Calculations on Sc5YN6 (P2/m) with DFT-r2SCAN (remark: doubtful: it includes the strain energy of another functional's geometry) yield a formation energy of -2.1 eV per atom.
With DFT (LDA), we obtain for Cd3S2Se (P-3m1) a formation energy of -0.5 eV per atom.
Calculations on Ge2SiC (P-6m2) with r²SCAN+rVV10 yield a formation energy of 1.3 eV per atom.
With DFT-PBE, we obtain for Nb8Ni2SiSb (P422) (remark: doubtful: it includes the strain energy of another functional's geometry) a formation energy of -0.2 eV per atom.
With PET-MAD-S 1.6+D3(BJ) (machine-learned potential), we obtain for ordered ZrS1.75Se0.25 (P3m1) a formation energy of -1.9 eV per atom.
Calculations on LiICl2 (R-3m) with PBEsol+D3(BJ) yield a formation energy of -1.0 eV per atom.
Calculations on ordered Mg0.5Zn0.5Se (P3m1) (P3m1-type order, 25% pairs of dissimilar atoms) with DFT (LDA) yield a formation energy of -0.9 eV per atom.
Calculations on K4Au6S5 (P31m) with PW91 yield a formation energy of -0.6 eV per atom.
With revTPSS, we obtain for MnCoS (F-43m) a formation energy of 0.0 eV per atom.
Calculations on PtSSe (Cm) (Cm-type ordering) with PBE+D3(BJ) yield a formation energy of -0.4 eV per atom.
Calculations on Ga4SeS3 (P-6m2) with PBE+D3(BJ) yield a formation energy of -0.7 eV per atom.
Calculations on Ca3P4 (Fdd2) with PBE+D3(BJ) (remark: doubtful: it includes the strain energy of another functional's geometry) yield a formation energy of -1.0 eV per atom.